DFT results

Compound	Space group	System	Method	Remark	Result
m-zirconia	-	(La(Zr)–Sr(Zr)) defect complex	PBE0	the host may rearrange around La_Zr–Sr_Zr(0); the host may rearrange around Sr_Zr(0)	pair binding energy (isolated defects minus complex) for La(Zr)⁰ + Sr(Zr)⁰ → (La(Zr)-Sr(Zr))⁰ 0.81 eV
HZO (HfZrO₄)	No. 7	(F(O)–Oᵢ) defect complex, chemically ordered alloy	r2SCAN meta-GGA	the host may rearrange around F_O–O_i(+1)	pair binding energy (isolated defects minus complex) for F(O)⁺ + Oᵢ⁰ → (F(O)-Oᵢ)⁺ 0.13 eV
alpha-alumina	No. 167	(Cl(O)–Zr(Al)) defect complex	HSE06 hybrid DFT	-	pair binding energy (isolated defects minus complex) for Cl(O)⁺ + Zr(Al)⁺ → (Cl(O)-Zr(Al))²⁺ -0.38 eV; pair binding energy (isolated defects minus complex) for Cl(O)⁺ + Zr(Al)⁰ → (Cl(O)-Zr(Al))⁺ 0.32 eV; pair binding energy (isolated defects minus complex) for Cl(O)⁺ + Zr(Al)⁻ → (Cl(O)-Zr(Al))⁰ 1.07 eV
hafnium oxide (HfO₂)	No. 29	(F(O)–Oᵢ) defect complex	PBE0	the host may rearrange around F_O–O_i(+1)	pair binding energy (isolated defects minus complex) for F(O)⁺ + Oᵢ⁰ → (F(O)-Oᵢ)⁺ 0.15 eV